According to PBEsol, the (010) facet of Ge₂BiSbTe₅ [Cm, monoclinic] (9.1 Å film) has a surface energy of 0.27 J/m2. According to PBEsol, the (101̄0) facet of MnPdTe₂ (manganese palladium telluride) [P3̄m1, trigonal] (3.6 Å film) has a surface energy of 0.52 J/m2. According to PBEsol, the (110) facet of NiPdSi (nickel palladium silicide) [F4̄3m, cubic] (5.9 Å film) (remark: doubtful: it includes the strain energy of another functional's geometry) has a surface energy of 1.48 J/m2. At the AM05 level, the (001) facet of Ni-Al compound Ni₃Al₄ [C2/m, monoclinic] (4.6 Å film) (remark: doubtful: it includes the strain energy of another functional's geometry) shows a surface energy of 1.76 J/m2. According to LDA, the (100) facet of YCuCoP₂ (yttrium copper cobalt phosphide) [I4̄m2, tetragonal] (3.9 Å film) (remark: doubtful: it includes the strain energy of another functional's geometry) has a surface energy of 1.55 J/m2. According to PBEsol, the (110) facet of Ru-Al compound RuAl₂ [I4/mmm, tetragonal] (13.4 Å film) (remark: doubtful: it includes the strain energy of another functional's geometry) has a surface energy of 1.98 J/m2. At the r2SCAN level, the (100) facet of matlockite-type lanthanum oxychloride (12.4 Å film) shows a surface energy of 0.76 J/m2. According to MACE-MPA-0 (machine-learned potential), the (110) facet of chalcopyrite copper indium diselenide (6.1 Å film) has a surface energy of 0.33 J/m2.